{"compound": "Al2Ga2N3P", "space_group": "Cmm2", "method": "r2SCAN", "remark": "without LO-TO splitting", "maximum zone-center phonon frequency (no LO-TO splitting) [cm⁻¹]": 612}